Simulation summary

N on O's site near the interface of amorphous SiO2 on amorphous InGaZnO4 (model 2), 1.5 Å into the amorphous InGaZnO4 from interface 1 | HISS (remark: one site in one model; a metastable level in HSE06; an unsure charge correction; the same calculation in HSE06 missed its lab check) | transition level above valence band of amorphous InGaZnO4 (+3/+2) 1.62 eV
an O vacancy with 2 N in place of 2 O beside it near the interface of amorphous Al2O3 on amorphous InGaZnO4, 5.1 Å into the amorphous Al2O3 from interface 1 | HSE06 (remark: one site in one model; the glass itself may hold the carrier; the defect moves or rebonds away from this site; includes a wider rearrangement of the stack; this method missed its lab check) | transition level above valence band of amorphous InGaZnO4 (+2/0) 2.19 eV